Computed values

| compound | system | method | remark | surface work function in the presence of the adsorbate [eV] |
|---|---|---|---|---|
| bare Ru(0001) | intact adsorbed N2H4, coverage 0.99 per nm² | r2SCAN on r2SCAN+rVV10 geometries | - | 3.66 |
| bare Ir(111) | reacted COS (split into CO (on Ir) and S (on Ir)), coverage 0.98 per nm² | r2SCAN on r2SCAN+rVV10 geometries | other products may be lower | 5.56 |
| clean (110) surface of molybdenum | adsorbed product of the step MoCl3* → MoCl2* + Cl* (earlier: MoCl5 dissociates at its bond to Cl, then the fragment gives Cl to the face), 0.89 nm⁻² coverage | r2SCAN on r2SCAN+rVV10 geometries | the product may have lower forms | 4.37 |
| bare (100) face of TiN | intact adsorbed CO, 0.86 nm⁻² coverage | r2SCAN on r2SCAN+rVV10 geometries | - | 3.01 |